- amorphous-phase HfOF$_2$, reaction Hf* + 4 F* + 3 Hacac(g) → Hf vacancy + HfF(acac)3(g) + 3 HF(g) at a top Hf atom (originally bonded to 6 F), cell area 1.39 nm²: RPBE//r2SCAN+rVV10 (remark: r2SCAN+rVV10 missed its lab check on which materials etch; one site of one small amorphous model) ΔE$_{overall}$ per atom removed 1.74 eV